Relaxed structures from a DFT study of Rh on Zn's site in MgZn3Se4 (P-43m)

They can include metastable forms and reference structures, such as a clean host or a free molecule. Learned potentials proposed many of the starting structures, and made any amorphous part.

A periodic cell (Mg12RhSe48Zn35, charge +2, atomic moments summing to 0.8 μB), relaxed in r2SCAN:
96
Lattice="5.7376 11.4751 5.7376 5.7376 5.7376 -11.4751 -5.7376 11.4751 -5.7376" pbc="T T T"
Se 1.486 18.766 -15.643
Zn 2.926 17.174 -14.26
Se 4.272 12.93 -12.931
Se 1.461 15.735 -12.94
Se 4.263 24.414 -12.933
Mg 5.701 5.767 -11.453
Zn 2.879 14.346 -11.467
Mg 0.032 17.233 -11.482
Zn 2.963 20.002 -11.41
Se 4.21 9.935 -9.959
Se 7.199 12.939 -9.999
Se 1.459 12.952 -10.002
Se 4.272 15.747 -10.01
Se -1.475 15.777 -10.027
Se 1.47 18.684 -9.996
Se 4.275 21.492 -10.004
Se 7.205 24.423 -9.997
Rh 5.74 8.656 -8.61
Zn -0.001 14.393 -8.604
Zn 5.739 14.364 -8.61
Zn 2.881 17.208 -8.603
Zn 8.599 17.207 -8.612
Zn 0.017 20.087 -8.575
Zn 5.731 20.07 -8.606
Zn 2.854 22.949 -8.609
Zn 5.725 25.803 -8.606
Zn 2.804 11.539 -8.537
Se 4.27 7.298 -7.294
Se 7.265 9.902 -7.244
Se 1.435 10.022 -7.206
Se 4.289 12.941 -7.213
Se -1.493 12.967 -7.204
Se 1.479 15.746 -7.203
Se 7.2 15.753 -7.207
Se 4.257 18.691 -7.208
Se 1.468 21.494 -7.197
Se 7.191 21.498 -7.206
Se 4.256 24.419 -7.212
Zn 8.588 14.347 -5.753
Zn -2.824 14.444 -5.781
Mg 5.711 17.21 -5.753
Zn 8.527 20.026 -5.801
Zn 2.817 8.703 -5.697
Mg -0.023 11.506 -5.721
Mg 5.724 11.459 -5.748
Zn 2.875 14.341 -5.739
Mg 0.033 17.235 -5.736
Zn 2.854 20.083 -5.734
Mg 5.717 22.955 -5.732
Se 1.478 7.215 -4.288
Se -1.48 10.012 -4.265
Se 4.285 10.006 -4.259
Se 1.482 12.94 -4.274
Se 7.205 12.928 -4.299
Se -1.433 15.743 -4.264
Se 4.264 15.745 -4.275
Se 10.002 15.742 -4.271
Se 7.169 18.696 -4.274
Se 4.247 21.497 -4.263
Se 1.465 18.702 -4.246
Zn 8.545 17.185 -2.951
Zn 2.885 5.768 -2.864
Zn 0.007 8.618 -2.856
Zn 2.884 11.498 -2.856
Zn 0.053 14.346 -2.857
Zn 5.733 14.341 -2.897
Zn 2.865 17.217 -2.874
Zn -2.801 17.258 -2.935
Zn -0.002 20.106 -2.855
Zn 5.689 20.093 -2.868
Zn 2.844 22.961 -2.877
Se 1.455 4.285 -1.482
Se 4.28 7.208 -1.459
Se 1.49 10.003 -1.476
Se -1.419 12.933 -1.461
Se 4.287 12.955 -1.468
Se 1.484 15.751 -1.463
Se 7.214 15.755 -1.483
Se 4.255 18.691 -1.462
Se 1.455 21.52 -1.433
Mg 0.012 5.736 0.009
Zn 2.878 8.605 -0.002
Mg 0.042 11.457 0.02
Mg 5.732 11.476 0.009
Zn 2.875 14.339 -0.003
Zn 8.604 14.34 -0.006
Mg 0.014 17.211 0.002
Mg 5.728 17.217 -0.013
Zn 2.85 20.079 0.001
Se 4.263 10.004 1.476
Se 1.477 12.951 1.476
Se 7.198 12.962 1.467
Se 4.268 15.755 1.46
Zn 5.721 14.353 2.847
Zn 2.868 17.207 2.864
Se 4.266 12.956 4.268

A periodic cell (Mg6RhSe24Zn17, charge +3), relaxed in HSE06:
48
Lattice="-5.7376 -5.7376 5.7376 -5.7376 5.7376 5.7376 -5.7376 0 -11.4751" pbc="T T T"
Se -7.184 1.573 -7.285
Zn -8.538 -2.727 -5.806
Mg -11.443 0.033 -5.766
Mg -5.668 0.014 -5.718
Zn -8.695 3.008 -5.649
Se -7.182 -1.441 -4.275
Se -10.02 1.48 -4.281
Se -10.066 -4.148 -4.153
Se -12.914 -1.547 -4.167
Zn -8.519 0.101 -2.975
Zn -2.879 -0.02 -2.863
Zn -11.486 2.887 -2.856
Rh -11.494 -2.837 -2.844
Zn -5.751 2.879 -2.811
Zn -14.443 0.091 -2.746
Se -10.053 -1.543 -1.55
Se -7.176 -4.242 -1.472
Se -4.271 -1.461 -1.458
Se -12.952 1.482 -1.433
Se -7.238 1.466 -1.445
Se -10.029 4.255 -1.444
Mg -5.747 -0.006 -0.012
Mg -0.09 0.016 0.005
Zn -8.611 2.867 0.037
Zn -8.516 -2.999 0.113
Mg -11.528 0.032 0.05
Se -10.037 -4.249 1.512
Se -7.221 -1.454 1.457
Se -12.96 -1.434 1.509
Se -9.999 1.438 1.461
Se -4.314 1.496 1.488
Se -7.22 4.276 1.475
Zn -2.945 -0.06 2.725
Zn -5.738 -2.868 2.825
Zn -8.611 -0.008 2.876
Zn -11.416 2.874 2.859
Zn -5.809 2.878 2.894
Zn -14.296 -0.05 3.028
Se -7.193 -4.253 4.241
Se -10.005 -1.449 4.297
Se -4.277 -1.437 4.252
Se -7.224 1.44 4.292
Se -4.316 4.3 4.299
Zn -8.713 -3.001 5.637
Zn -8.616 2.865 5.713
Mg -11.484 -0.007 5.767
Se -9.987 1.46 7.198
Se -7.204 4.252 7.203

A periodic cell (Mg6RhSe24Zn17, net moment 3 μB), relaxed in HSE06:
48
Lattice="-5.7376 -5.7376 5.7376 -5.7376 5.7376 5.7376 -5.7376 0 -11.4751" pbc="T T T"
Se -10.018 -1.474 -7.192
Se -7.23 1.452 -7.191
Zn -8.593 -2.869 -5.743
Mg -11.476 0 -5.732
Mg -5.732 0.002 -5.743
Zn -8.624 2.868 -5.733
Se -9.987 -4.283 -4.282
Se -7.194 -1.466 -4.275
Se -10.015 1.463 -4.264
Rh -11.478 -2.866 -2.867
Zn -8.591 0.003 -2.875
Zn -2.87 -0.004 -2.869
Zn -11.476 2.871 -2.869
Se -7.201 -4.276 -1.468
Se -9.983 -1.452 -1.454
Se -4.274 -1.463 -1.462
Se -12.938 1.463 -1.473
Se -7.195 1.472 -1.472
Se -10.007 4.274 -1.468
Zn -8.591 -2.87 0.004
Mg -11.478 0 -0.004
Mg -5.741 0.001 0
Mg -0.01 0.003 0.008
Zn -8.606 2.866 -0.004
Se -10.003 -4.274 1.458
Se -12.936 -1.475 1.456
Se -7.199 -1.462 1.474
Se -1.471 -1.465 1.469
Se -10.013 1.466 1.461
Se -4.276 1.461 1.468
Se -7.204 4.274 1.462
Zn -11.469 -2.872 2.857
Zn -5.745 -2.872 2.879
Zn -14.332 -0.011 2.865
Zn -8.607 0.002 2.868
Zn -2.884 -0.012 2.873
Zn -11.472 2.867 2.87
Zn -5.742 2.867 2.867
Se -7.212 -4.273 4.279
Se -10.017 -1.461 4.264
Se -7.201 1.466 4.275
Se -4.286 4.272 4.277
Zn -8.625 -2.87 5.732
Mg -11.476 0.001 5.739
Zn -8.609 2.867 5.739
Se -7.233 -1.453 7.191
Se -10.019 1.472 7.208
Zn -8.623 0.003 8.613

A periodic cell (Mg6RhSe24Zn17, charge -1, net moment 2 μB), relaxed in HSE06:
48
Lattice="-5.7376 -5.7376 5.7376 -5.7376 5.7376 5.7376 -5.7376 0 -11.4751" pbc="T T T"
Se -7.212 -1.413 -9.992
Zn -8.648 0.029 -8.559
Se -7.359 1.466 -7.089
Zn -8.515 -2.849 -5.796
Mg -5.756 0.063 -5.765
Mg -11.461 -5.676 -5.708
Mg -11.505 -0.052 -5.677
Zn -8.698 2.886 -5.683
Se -9.848 -4.278 -4.391
Se -7.161 -1.445 -4.278
Se -12.929 -1.523 -4.221
Se -10.05 1.454 -4.23
Rh -11.473 -3.152 -2.876
Zn -14.323 -0.048 -2.888
Zn -2.87 0.005 -2.868
Zn -11.475 2.9 -2.87
Zn -5.731 2.858 -2.888
Zn -8.632 -0.05 -2.849
Se -7.186 -4.262 -1.457
Se -10.028 -1.525 -1.516
Se -4.27 -1.461 -1.459
Se -12.9 1.456 -1.51
Se -7.211 1.47 -1.483
Se -10.005 4.324 -1.48
Mg -11.451 -0.053 -0.058
Zn -8.613 -2.814 -0.032
Mg -5.75 0.011 -0.005
Zn -8.621 2.884 -0.027
Se -10.019 1.461 1.437
Se -9.986 -4.261 1.452
Se -12.92 -1.48 1.454
Se -7.197 -1.455 1.479
Se -4.292 1.474 1.457
Se -7.209 4.275 1.462
Zn -14.302 0.026 2.824
Zn -5.747 -2.878 2.889
Zn -8.61 0.018 2.87
Zn -11.471 2.866 2.858
Zn -5.744 2.865 2.88
Se -7.229 -4.262 4.287
Se -10.022 -1.454 4.262
Se -4.296 -1.477 4.285
Se -7.198 1.46 4.302
Se -4.318 4.292 4.278
Mg -11.47 0.012 5.747
Zn -8.603 -2.816 5.769
Zn -8.594 2.886 5.763
Se -10.006 1.472 7.22

A periodic cell (Mg6RhSe24Zn17, charge -3), relaxed in HSE06:
48
Lattice="-5.7376 -5.7376 5.7376 -5.7376 5.7376 5.7376 -5.7376 0 -11.4751" pbc="T T T"
Se -7.222 -1.422 -9.96
Zn -8.613 0.036 -8.451
Se -7.24 1.549 -7.198
Se -10.051 4.313 -7.154
Se -10.03 -1.481 -7.088
Mg -5.756 0.101 -5.833
Zn -8.665 2.773 -5.708
Mg -11.408 -5.647 -5.605
Zn -8.656 -2.945 -5.585
Mg -11.545 -0.065 -5.612
Se -7.106 -1.455 -4.319
Se -13.001 -1.471 -4.193
Se -10.06 1.431 -4.194
Se -10.12 -4.127 -4.087
Zn -8.483 0.011 -2.871
Zn -2.864 0.017 -2.858
Zn -11.509 2.857 -2.811
Rh -11.536 -2.511 -2.529
Se -4.279 -1.457 -1.463
Se -13.026 1.496 -1.458
Se -7.112 1.566 -1.472
Se -9.999 4.295 -1.469
Se -9.669 -1.409 -1.407
Mg -11.978 -0.75 -0.793
Zn -8.468 -2.86 0.002
Mg -5.743 0.029 0.011
Zn -8.67 2.821 0.019
Se -10.116 1.351 1.313
Se -9.959 -4.257 1.435
Se -12.99 -1.475 1.448
Se -4.277 1.473 1.495
Se -7.209 4.275 1.463
Se -7.142 -1.422 1.556
Zn -11.431 -2.796 2.791
Zn -14.391 0.066 2.773
Zn -8.643 0.122 2.799
Zn -11.403 2.805 2.777
Zn -5.727 2.892 2.904
Zn -5.747 -2.837 2.981
Se -9.98 -1.423 4.217
Se -12.872 1.423 4.234
Se -7.22 -4.285 4.337
Se -7.194 1.483 4.309
Mg -11.455 -0.022 5.719
Zn -8.601 -2.78 5.795
Zn -8.595 2.907 5.77
Se -10.09 1.53 7.202
Zn -8.654 0.018 8.546

A periodic cell (Mg6RhSe24Zn17, charge -2, net moment 1 μB), relaxed in HSE06 with forces of up to 0.10 eV/Å left:
48
Lattice="-5.7376 -5.7376 5.7376 -5.7376 5.7376 5.7376 -5.7376 0 -11.4751" pbc="T T T"
Se -7.223 -1.428 -9.967
Zn -8.602 0.058 -8.504
Se -7.229 1.579 -7.211
Se -10.004 -1.446 -7.109
Mg -5.749 0.091 -5.83
Zn -8.676 2.787 -5.698
Mg -11.426 -5.663 -5.626
Zn -8.633 -2.922 -5.622
Mg -11.561 -0.064 -5.639
Se -7.112 -1.449 -4.318
Se -10.067 1.418 -4.206
Se -10.08 -4.159 -4.145
Zn -8.489 0.009 -2.888
Zn -2.857 0.006 -2.854
Zn -11.494 2.875 -2.822
Rh -11.489 -2.425 -2.538
Se -4.281 -1.454 -1.46
Se -13.018 1.502 -1.476
Se -7.137 1.546 -1.482
Se -9.989 4.295 -1.472
Se -9.624 -1.354 -1.289
Mg -11.927 -0.658 -0.699
Zn -8.43 -2.914 0.048
Mg -5.764 0.014 0.003
Zn -8.676 2.808 0.028
Se -10.141 1.343 1.307
Se -9.967 -4.271 1.444
Se -12.987 -1.491 1.456
Se -4.302 1.462 1.49
Se -7.217 4.263 1.462
Se -7.147 -1.432 1.564
Zn -11.433 -2.817 2.811
Zn -14.373 0.062 2.785
Zn -8.668 0.107 2.796
Zn -11.386 2.817 2.779
Zn -5.748 2.881 2.908
Zn -5.73 -2.83 2.978
Se -9.984 -1.436 4.235
Se -12.867 1.431 4.23
Se -7.211 -4.279 4.327
Se -7.215 1.465 4.307
Se -4.319 4.297 4.321
Mg -11.467 -0.028 5.727
Zn -8.629 -2.833 5.775
Zn -8.606 2.899 5.766
Se -10.092 1.524 7.202
Se -7.318 -1.474 7.269
Zn -8.684 0.031 8.569

A periodic cell (Mg6RhSe24Zn17, charge +1, net moment 4 μB), relaxed in HSE06 with forces of up to 0.17 eV/Å left:
48
Lattice="-5.7376 -5.7376 5.7376 -5.7376 5.7376 5.7376 -5.7376 0 -11.4751" pbc="T T T"
Se -7.239 1.492 -7.233
Zn -8.574 -2.833 -5.772
Mg -11.471 -0.008 -5.736
Mg -5.712 0.011 -5.744
Zn -8.643 2.904 -5.705
Se -7.194 -1.455 -4.286
Se -10.021 1.46 -4.275
Se -12.936 4.269 -4.272
Se -9.979 -4.239 -4.236
Rh -11.479 -2.867 -2.866
Zn -8.57 0.034 -2.903
Zn -2.869 -0.014 -2.869
Zn -11.475 2.871 -2.87
Zn -5.733 2.865 -2.861
Se -7.194 -4.264 -1.474
Se -9.976 -1.492 -1.499
Se -4.272 -1.47 -1.465
Se -12.932 1.462 -1.464
Se -7.202 1.467 -1.464
Se -10.017 4.27 -1.465
Zn -8.572 -2.904 0.034
Mg -11.484 -0.007 0
Mg -5.735 -0.006 -0.005
Mg -0.026 0.013 0.009
Zn -8.608 2.866 0.003
Se -10.011 -4.27 1.472
Se -12.937 -1.468 1.465
Se -7.203 -1.462 1.465
Se -10.008 1.45 1.452
Se -4.283 1.473 1.473
Se -7.205 4.267 1.466
Zn -2.899 -0.031 2.828
Zn -5.743 -2.873 2.859
Zn -14.316 -0.03 2.909
Zn -8.608 -0.004 2.868
Zn -11.456 2.866 2.857
Zn -5.758 2.865 2.879
Se -7.202 -4.27 4.265
Se -10.013 -1.461 4.273
Se -4.28 -1.467 4.274
Se -7.207 1.449 4.285
Se -4.288 4.284 4.286
Zn -8.643 -2.905 5.7
Mg -11.482 -0.006 5.744
Zn -8.606 2.866 5.732
Se -7.242 -1.495 7.238
Se -10.012 1.467 7.2
Zn -8.645 0.034 8.641

A periodic cell (Mg6RhSe24Zn17, charge +1, net moment 2 μB), relaxed in HSE06:
48
Lattice="-5.7376 -5.7376 5.7376 -5.7376 5.7376 5.7376 -5.7376 0 -11.4751" pbc="T T T"
Se -7.194 -1.443 -9.997
Se -9.972 -1.435 -7.224
Se -7.244 1.605 -7.198
Zn -8.525 -2.818 -5.815
Mg -5.708 0.057 -5.756
Mg -11.471 -0.046 -5.729
Zn -8.691 2.932 -5.661
Se -9.975 -4.155 -4.303
Se -7.175 -1.443 -4.308
Se -10.031 1.427 -4.254
Rh -11.476 -2.865 -2.865
Zn -8.586 -0.025 -2.892
Zn -2.871 -0.029 -2.873
Zn -11.474 2.874 -2.871
Zn -5.76 2.865 -2.862
Zn -14.369 -0.026 -2.832
Se -7.172 -4.255 -1.47
Se -4.266 -1.48 -1.461
Se -12.913 1.429 -1.486
Se -7.232 1.451 -1.469
Se -10.023 4.3 -1.481
Se -9.976 -1.571 -1.438
Mg -11.477 -0.032 0.006
Mg -5.751 -0.016 -0.016
Zn -8.617 2.876 -0.008
Zn -8.533 -2.931 0.071
Se -10.002 1.45 1.446
Se -10.007 -4.266 1.496
Se -7.186 -1.469 1.486
Se -12.974 -1.44 1.489
Se -4.317 1.47 1.459
Se -7.207 4.253 1.464
Zn -2.879 0.037 2.818
Zn -11.449 2.873 2.846
Zn -5.71 -2.873 2.862
Zn -14.339 0.039 2.905
Zn -8.608 -0.005 2.869
Zn -5.769 2.859 2.89
Se -7.208 -4.269 4.234
Se -10.024 -1.469 4.262
Se -7.21 1.436 4.305
Se -4.317 4.287 4.303
Mg -5.769 -5.686 5.75
Zn -8.681 -2.947 5.664
Mg -11.475 -0.01 5.749
Zn -8.599 2.872 5.744
Se -7.246 -1.601 7.204
Se -9.98 1.442 7.208

A periodic cell (Mg6RhSe24Zn17, charge +2, net moment 3 μB), relaxed in HSE06:
48
Lattice="-5.7376 -5.7376 5.7376 -5.7376 5.7376 5.7376 -5.7376 0 -11.4751" pbc="T T T"
Se -7.18 -1.452 -10.005
Se -7.254 1.637 -7.22
Zn -8.496 -2.789 -5.856
Mg -5.695 0.044 -5.751
Mg -11.464 -0.043 -5.745
Zn -8.714 2.952 -5.632
Se -9.952 -4.1 -4.262
Se -7.166 -1.453 -4.304
Se -10.036 1.423 -4.259
Rh -11.476 -2.864 -2.873
Zn -8.563 -0.006 -2.921
Zn -2.864 -0.042 -2.873
Zn -11.471 2.868 -2.874
Zn -5.764 2.856 -2.852
Se -7.169 -4.25 -1.477
Se -9.957 -1.617 -1.474
Se -4.256 -1.485 -1.465
Se -12.911 1.424 -1.49
Se -7.235 1.441 -1.47
Se -10.027 4.286 -1.478
Mg -11.487 -0.04 0.003
Mg -5.736 -0.018 -0.024
Zn -8.617 2.865 -0.011
Zn -8.508 -2.963 0.106
Se -9.996 1.428 1.431
Se -10.016 -4.271 1.499
Se -7.18 -1.461 1.476
Se -12.971 -1.445 1.493
Se -4.298 1.485 1.47
Se -7.214 4.249 1.457
Zn -5.706 -2.877 2.84
Zn -2.891 0.001 2.786
Zn -11.418 2.858 2.839
Zn -14.314 0.003 2.945
Zn -8.606 -0.016 2.865
Zn -5.791 2.852 2.888
Se -7.188 -4.271 4.229
Se -4.239 -1.442 4.24
Se -10.033 -1.463 4.254
Se -7.214 1.425 4.3
Se -4.313 4.282 4.295
Zn -8.703 -2.968 5.614
Mg -5.771 -5.693 5.745
Zn -8.591 2.867 5.74
Mg -11.476 -0.016 5.754
Se -7.264 -1.626 7.213
Se -9.974 1.443 7.198
Zn -8.65 -0.005 8.651

A periodic cell (Mg6RhSe24Zn17, charge +2, net moment 1 μB), relaxed in HSE06:
48
Lattice="-5.7376 -5.7376 5.7376 -5.7376 5.7376 5.7376 -5.7376 0 -11.4751" pbc="T T T"
Se -7.286 1.581 -7.284
Zn -8.498 -2.77 -5.811
Mg -5.694 0.059 -5.79
Mg -11.514 -5.678 -5.692
Mg -11.46 -0.043 -5.725
Zn -8.712 2.969 -5.672
Se -7.131 -1.437 -4.313
Se -10.024 1.45 -4.281
Se -12.935 4.268 -4.274
Se -9.923 -4.158 -4.193
Se -12.967 -1.565 -4.141
Zn -8.522 0.036 -2.975
Rh -11.476 -2.911 -2.874
Zn -2.865 -0.019 -2.873
Zn -11.473 2.876 -2.873
Zn -14.427 0.039 -2.772
Zn -5.74 2.856 -2.839
Se -9.988 -1.571 -1.603
Se -7.142 -4.267 -1.474
Se -4.253 -1.478 -1.474
Se -12.924 1.453 -1.465
Se -7.236 1.451 -1.475
Se -10.011 4.268 -1.471
Zn -8.528 -2.975 0.049
Mg -11.491 -0.042 -0.02
Mg -5.748 -0.022 -0.035
Zn -8.615 2.859 0.007
Se -7.215 -1.467 1.443
Se -10.004 1.41 1.428
Se -10.019 -4.262 1.472
Se -12.944 -1.468 1.477
Se -4.326 1.469 1.465
Se -7.218 4.257 1.467
Zn -5.731 -2.879 2.829
Zn -2.94 -0.038 2.757
Zn -11.412 2.857 2.837
Zn -8.605 -0.013 2.865
Zn -5.794 2.856 2.89
Zn -14.266 -0.039 2.973
Se -7.188 -4.261 4.258
Se -9.997 -1.466 4.286
Se -4.264 -1.466 4.255
Se -7.203 1.411 4.3
Se -4.342 4.301 4.305
Zn -8.681 -2.973 5.678
Zn -8.592 2.859 5.72
Mg -11.463 -0.021 5.766
Se -9.975 1.455 7.202

A periodic cell (Mg6RhSe24Zn17, charge +3), relaxed in DD-RSH-CAM:
48
Lattice="-5.7376 -5.7376 5.7376 -5.7376 5.7376 5.7376 -5.7376 0 -11.4751" pbc="T T T"
Se -7.161 1.571 -7.284
Zn -8.541 -2.729 -5.803
Mg -11.437 0.033 -5.769
Mg -5.66 0.011 -5.714
Zn -8.692 3.007 -5.651
Se -7.173 -1.433 -4.285
Se -10.026 1.471 -4.29
Se -12.933 4.257 -4.276
Se -10.09 -4.149 -4.154
Se -12.891 -1.547 -4.169
Zn -8.52 0.098 -2.975
Zn -2.879 -0.015 -2.863
Zn -11.486 2.881 -2.856
Rh -11.495 -2.838 -2.844
Zn -5.753 2.881 -2.804
Zn -14.441 0.088 -2.746
Se -7.164 -4.246 -1.469
Se -10.077 -1.544 -1.549
Se -4.276 -1.451 -1.451
Se -12.947 1.473 -1.424
Se -7.235 1.455 -1.436
Se -10.037 4.26 -1.44
Mg -5.746 -0.005 -0.011
Mg -0.098 0.013 0.002
Zn -8.61 2.868 0.037
Zn -8.518 -3.001 0.109
Mg -11.533 0.032 0.054
Se -7.216 -1.446 1.444
Se -10.047 -4.25 1.507
Se -12.955 -1.428 1.505
Se -10.004 1.428 1.45
Se -4.326 1.492 1.484
Se -7.215 4.286 1.468
Zn -2.945 -0.056 2.724
Zn -5.735 -2.866 2.818
Zn -8.611 -0.009 2.876
Zn -11.413 2.876 2.856
Zn -5.812 2.88 2.897
Zn -14.297 -0.046 3.029
Se -7.183 -4.254 4.246
Se -10.009 -1.441 4.31
Se -4.282 -1.431 4.257
Se -7.218 1.43 4.302
Se -4.326 4.307 4.309
Zn -8.71 -3.003 5.64
Zn -8.616 2.866 5.714
Mg -11.484 -0.005 5.766
Se -9.99 1.45 7.189

A periodic cell (Mg6RhSe24Zn17, charge +1, net moment 2 μB), relaxed in DD-RSH-CAM with forces of up to 0.14 eV/Å left:
48
Lattice="-5.7376 -5.7376 5.7376 -5.7376 5.7376 5.7376 -5.7376 0 -11.4751" pbc="T T T"
Se -7.184 -1.429 -9.999
Se -9.977 -1.432 -7.213
Se -7.234 1.602 -7.186
Zn -8.516 -2.816 -5.817
Mg -5.711 0.064 -5.763
Mg -11.475 -0.052 -5.731
Zn -8.704 2.925 -5.656
Se -9.985 -4.142 -4.29
Se -7.151 -1.439 -4.315
Se -10.046 1.415 -4.257
Rh -11.478 -2.858 -2.866
Zn -8.59 -0.04 -2.901
Zn -2.869 -0.027 -2.87
Zn -11.477 2.873 -2.868
Zn -5.771 2.865 -2.865
Zn -14.365 -0.038 -2.834
Se -7.158 -4.265 -1.459
Se -12.907 1.417 -1.479
Se -7.233 1.434 -1.473
Se -10.031 4.31 -1.476
Se -9.985 -1.582 -1.442
Se -4.271 -1.472 -1.449
Mg -11.481 -0.048 -0.001
Mg -5.749 -0.012 -0.016
Zn -8.622 2.874 -0.019
Zn -8.528 -2.935 0.078
Se -10.013 1.432 1.423
Se -7.206 4.263 1.45
Se -10.019 -4.273 1.489
Se -7.176 -1.458 1.48
Se -12.976 -1.435 1.479
Se -4.319 1.47 1.457
Zn -2.875 0.049 2.829
Zn -11.436 2.865 2.846
Zn -5.703 -2.873 2.863
Zn -8.608 0 2.868
Zn -14.339 0.051 2.906
Zn -5.778 2.862 2.89
Se -7.193 -4.274 4.246
Se -10.038 -1.457 4.259
Se -7.202 1.428 4.315
Se -4.33 4.296 4.313
Zn -8.685 -2.939 5.656
Mg -5.765 -5.676 5.762
Mg -11.469 -0.011 5.754
Zn -8.592 2.873 5.754
Se -7.238 -1.588 7.189
Se -9.981 1.434 7.207

A periodic cell (Mg6RhSe24Zn17, net moment 3 μB), relaxed in DD-RSH-CAM:
48
Lattice="-5.7376 -5.7376 5.7376 -5.7376 5.7376 5.7376 -5.7376 0 -11.4751" pbc="T T T"
Se -7.229 1.437 -7.175
Zn -8.591 -2.869 -5.745
Mg -5.732 -0.003 -5.738
Zn -8.625 2.868 -5.731
Se -9.988 -4.299 -4.298
Se -7.188 -1.463 -4.278
Se -10.023 1.456 -4.269
Rh -11.478 -2.867 -2.868
Zn -8.589 0.007 -2.875
Zn -2.87 -0.003 -2.869
Zn -11.476 2.872 -2.869
Se -7.195 -4.282 -1.461
Se -4.28 -1.457 -1.455
Se -12.93 1.456 -1.468
Se -7.187 1.466 -1.465
Se -10.013 4.28 -1.461
Se -9.983 -1.437 -1.438
Zn -8.589 -2.871 0.007
Mg -11.476 0.004 0.001
Mg -5.741 0 0
Mg -0.01 -0.002 0.003
Zn -8.605 2.866 -0.004
Se -12.929 -1.47 1.449
Se -10.009 -4.281 1.452
Se -7.192 -1.456 1.469
Se -1.466 -1.459 1.462
Se -10.017 1.463 1.458
Se -4.282 1.455 1.461
Se -7.199 4.28 1.455
Zn -11.468 -2.872 2.857
Zn -5.746 -2.872 2.879
Zn -14.33 -0.011 2.865
Zn -8.607 0.003 2.868
Zn -2.886 -0.012 2.872
Zn -11.471 2.866 2.872
Zn -5.743 2.867 2.865
Se -7.206 -4.28 4.285
Se -10.024 -1.454 4.269
Se -4.288 -1.469 4.289
Se -7.198 1.462 4.279
Se -4.291 4.276 4.28
Zn -8.627 -2.871 5.729
Mg -11.476 0.001 5.739
Mg -5.74 0.004 5.738
Zn -8.609 2.866 5.739
Se -7.234 -1.438 7.176
Se -10.027 1.467 7.201
Zn -8.626 0.007 8.612

A periodic cell (Mg6RhSe24Zn17, charge -1, net moment 2 μB), relaxed in DD-RSH-CAM:
48
Lattice="-5.7376 -5.7376 5.7376 -5.7376 5.7376 5.7376 -5.7376 0 -11.4751" pbc="T T T"
Se -7.206 -1.405 -9.999
Se -7.358 1.442 -7.068
Zn -8.516 -2.845 -5.798
Mg -5.755 0.055 -5.754
Mg -11.461 -5.684 -5.72
Mg -11.507 -0.047 -5.682
Zn -8.696 2.89 -5.681
Se -9.848 -4.302 -4.412
Se -7.156 -1.444 -4.278
Se -12.932 -1.503 -4.239
Se -10.056 1.45 -4.237
Rh -11.473 -3.15 -2.876
Zn -14.323 -0.042 -2.886
Zn -8.631 -0.045 -2.851
Zn -2.87 0.004 -2.868
Zn -11.475 2.903 -2.87
Zn -5.73 2.856 -2.888
Se -10.025 -1.504 -1.498
Se -4.276 -1.456 -1.452
Se -12.893 1.452 -1.503
Se -7.204 1.464 -1.476
Se -10.011 4.332 -1.473
Se -7.181 -4.268 -1.448
Mg -11.449 -0.048 -0.054
Zn -8.611 -2.813 -0.028
Mg -5.75 0.01 -0.006
Zn -8.621 2.884 -0.027
Se -9.988 -4.268 1.447
Se -12.91 -1.474 1.449
Se -10.023 1.457 1.433
Se -4.298 1.468 1.448
Se -7.188 -1.449 1.475
Se -7.203 4.279 1.455
Zn -14.299 0.025 2.825
Zn -5.748 -2.881 2.889
Zn -8.61 0.019 2.87
Zn -2.914 0.028 2.915
Zn -11.47 2.864 2.86
Zn -5.745 2.862 2.877
Se -7.226 -4.269 4.291
Se -4.306 -1.471 4.289
Se -10.03 -1.448 4.266
Se -7.195 1.456 4.305
Se -4.323 4.293 4.278
Mg -11.47 0.011 5.747
Zn -8.605 -2.814 5.765
Zn -8.594 2.886 5.764
Se -10.012 1.466 7.214

A periodic cell (Mg6RhSe24Zn17, charge -2, net moment 1 μB), relaxed in DD-RSH-CAM:
48
Lattice="-5.7376 -5.7376 5.7376 -5.7376 5.7376 5.7376 -5.7376 0 -11.4751" pbc="T T T"
Se -7.216 -1.425 -9.974
Zn -8.602 0.056 -8.507
Se -7.223 1.56 -7.204
Se -10.007 -1.44 -7.101
Se -10.061 4.306 -7.146
Mg -5.749 0.085 -5.829
Zn -8.674 2.784 -5.701
Mg -11.427 -5.66 -5.623
Zn -8.637 -2.924 -5.616
Mg -11.564 -0.061 -5.645
Se -7.106 -1.445 -4.322
Se -10.078 1.414 -4.213
Se -10.101 -4.156 -4.142
Zn -8.487 0.017 -2.892
Zn -2.858 0.004 -2.855
Zn -11.495 2.876 -2.818
Rh -11.488 -2.412 -2.525
Se -4.288 -1.45 -1.454
Se -13.014 1.496 -1.467
Se -7.128 1.546 -1.478
Se -9.989 4.303 -1.467
Se -9.615 -1.341 -1.28
Mg -11.915 -0.654 -0.696
Mg -5.766 0.014 0.002
Zn -8.679 2.804 0.027
Zn -8.43 -2.917 0.051
Se -10.154 1.334 1.298
Se -9.973 -4.28 1.439
Se -12.984 -1.483 1.447
Se -4.307 1.454 1.484
Se -7.212 4.265 1.454
Se -7.14 -1.427 1.561
Zn -11.431 -2.814 2.806
Zn -14.376 0.069 2.782
Zn -8.672 0.108 2.792
Zn -11.387 2.815 2.778
Zn -5.746 2.881 2.908
Zn -5.728 -2.831 2.981
Se -9.987 -1.432 4.242
Se -12.862 1.424 4.234
Se -7.206 -4.288 4.331
Se -7.212 1.46 4.308
Mg -11.468 -0.03 5.726
Zn -8.628 -2.838 5.774
Zn -8.606 2.896 5.766
Se -10.099 1.517 7.196
Se -7.311 -1.466 7.254
Zn -8.681 0.03 8.568
